PtAgNi$_{8}$La$_{4}$Sb$_{6}$ in I$\bar{4}$2m; DFT-PBEsol; ΔH$_{f}$ -0.68 eV atom⁻¹
HgAg$_{2}$SiSeTe$_{3}$ in P1; DFT-PBEsol; ΔH$_{f}$ -0.05 eV atom⁻¹
AlInCu$_{2}$Se$_{4}$ in Ama2; PET-OMat-S (machine-learned potential); ΔH$_{f}$ -0.50 eV atom⁻¹
TiNiCl6 in P-31m; r2SCAN+rVV10; ΔH$_{f}$ -1.55 eV atom⁻¹
AuTl$_{5}$O$_{2}$Se in P4/mmm; SCAN+rVV10; ΔH$_{f}$ -0.30 eV atom⁻¹
Au$_{3}$MnTi$_{4}$ in P4/mmm; MS0 (remark: doubtful: it includes the strain energy of another functional's geometry); ΔH$_{f}$ -0.56 eV atom⁻¹
Cd$_{3}$Zn$_{3}$Se$_{5}$Te in C2/m; DFT-PBEsol; ΔH$_{f}$ -0.37 eV atom⁻¹
Mo$_{4}$W$_{3}$Ta$_{2}$ in P$\bar{3}$m1; PET-OMat-S (machine-learned potential); ΔH$_{f}$ -0.12 eV atom⁻¹
CaAsS$_{3}$ in R$\bar{3}$; DFT (LDA) (remark: doubtful: it includes the strain energy of another functional's geometry); ΔH$_{f}$ -0.94 eV atom⁻¹
Re3S2Se2Te2 in P3m1; HSE06+D3(BJ) (remark: doubtful: it includes the strain energy of another functional's geometry); ΔH$_{f}$ -0.06 eV atom⁻¹
Rh$_{5}$Y$_{2}$P$_{2}$ in P4/mmm; DFT-PBEsol; ΔH$_{f}$ -1.03 eV atom⁻¹
IrRu$_{2}$Ti$_{3}$ in I4/mmm, I4/mmm order with 56% unlike pairs; DFT-PBEsol; ΔH$_{f}$ -0.78 eV atom⁻¹
Y$_{2}$La$_{4}$Ge$_{3}$Se$_{3}$ in Cm; DFT (r2SCAN); ΔH$_{f}$ -1.65 eV atom⁻¹
AlFe$_{4}$Hf$_{3}$ in R$\bar{3}$m; LAK (remark: doubtful: it includes the strain energy of another functional's geometry); ΔH$_{f}$ 0.07 eV atom⁻¹
Mg$_{2}$BaAs$_{2}$O$_{8}$ in R$\bar{3}$; WC (remark: doubtful: it includes the strain energy of another functional's geometry); ΔH$_{f}$ -2.14 eV atom⁻¹
Ni$_{2}$Pt$_{2}$Ge$_{3}$Si in Pm; TPSS (remark: doubtful: it includes the strain energy of another functional's geometry); ΔH$_{f}$ -0.44 eV atom⁻¹
Ni$_{2}$Sn$_{3}$ in P$\bar{3}$m1; DFT-PBEsol; ΔH$_{f}$ -0.12 eV atom⁻¹
BeMg$_{2}$S$_{2}$Te in Cmc2$_{1}$; DFT-PBEsol; ΔH$_{f}$ -1.05 eV atom⁻¹
NbAs in Cmcm; DFT (LDA) (remark: doubtful: it includes the strain energy of another functional's geometry); ΔH$_{f}$ -0.68 eV atom⁻¹
Pb$_{2}$Cd$_{2}$SeTe$_{3}$ in Amm2; MACE-MPA-0 (machine-learned potential); ΔH$_{f}$ -0.37 eV atom⁻¹
PdK$_{2}$H$_{3}$Cl in Amm2; DFT (LDA); ΔH$_{f}$ -0.74 eV atom⁻¹
Al$_{2}$MgP$_{2}$ in P6$_{3}$/mmc; DFT-PBEsol; ΔH$_{f}$ -0.45 eV atom⁻¹
FePSe$_{4}$ in C2/m; r2SCAN-L (remark: doubtful: it includes the strain energy of another functional's geometry); ΔH$_{f}$ -0.18 eV atom⁻¹
Mg4Au3Pb in R-3m; DFT-PBEsol; ΔH$_{f}$ -0.43 eV atom⁻¹